Simulation summary

formula  symmetry  case  functional  remark  result
Ca4Ag2InGa  No. 166  Zn(Ga), 1 in 4  SevenNet-l3i5 (machine-learned potential)  -  substitution energy 0.40 eV
Hf3Si  No. 221  (1 1 1) facet, 9.7 Å film  DFT-HSE06  doubtful: it includes the strain energy of another functional's geometry  surface energy 1.72 J/m2
Mg3La3Pt2Pd  No. 189  (10-10) facet, 19.8 Å film  DFT-HSE06  -  density of states within about 0.2 eV of the Fermi level 0.681 states/eV per atom
KAuBr3  C2/m  (100) surface, 21.5 Å film  DFT-HSE06  -  electron affinity 4.99 eV
Ca2Cu3ZnGa4  No. 115  Ge(Ga) (site 3 of 3), 1 in 16  DFT-r2SCAN  doubtful: the cells may differ in a second way, such as a distortion that only some of them made, so their differences needn't come from the stated change  lattice constant a 4.178 Å; lattice constant c 10.13 Å; mean distance from the doped site to its 5 nearest neighbours 2.468 Å
Pt3O4  No. 223  (1 1 1) facet, 8.1 Å film  HSE03  -  calculated band gap 0.00 eV
MgAlInSnO6  No. 146  -  rSCAN  doubtful: it includes the strain energy of another functional's geometry  energy of formation -2.42 eV/atom
Re2SSeTe2  No. 2  2D form, 1 layer  optB88-vdW  -  ionization energy 5.15 eV
Nb5Te4  No. 87  Al(Nb) (7-fold site), 10% Al  DFT-HSE06  -  density of states within about 0.4 eV of the Fermi level 0.300 states/eV per atom
Zr3Fe2Au  -  (101) film, about 9 Å thick (on the ordered crystal's own axes), with Ru for the outermost Fe  DFT-PBEsol  -  net moment 0.05 μB/atom
AgAl6  No. 166  (11-20) facet, 4.3 Å film  DFT-r2SCAN  -  surface energy 1.05 J/m2
Yb2Pd3Ir  No. 166  -  optB88-vdW  4f levels left out  calculated band gap 0.00 eV
CsMnBiCl6  No. 149  (11-20) facet, 3.4 Å film  HISS  doubtful: it includes the strain energy of another functional's geometry  surface energy 0.17 J/m2
Hf5Zn  Cmmm  (010) surface, 12.9 Å film  DFT-r2SCAN  -  density of states within about 0.2 eV of the Fermi level 1.283 states/eV per atom
Cs2NaLi3As2  No. 6  Na(As) (q = 0) (next to 4 Li and 2 Na), 32-atom cell, from the pure elements  PET-OMat-S (machine-learned potential)  -  defect formation energy 3.46 eV
BaPb3Se3S  No. 139  -  DFT-HSE06  -  calculated band gap 1.40 eV